Computed values

At the DFT (PBEsol) level, TiAg [P6̄m2] (SL with (m, n) = (1, 1)) shows a resistivity times mean free path, ρλ (along c) of 8.003 10⁻¹⁶ Ω m².

At the BLYP level, body-centered cubic V (-1.5% strain applied along the [111] axis) shows a resistivity times mean free path, ρλ (along c) of 3.525 10⁻¹⁶ Ω m², an energy relative to the unstrained cell of 0.173 meV/atom and a uniaxial stress, positive in tension of -0.309 GPa.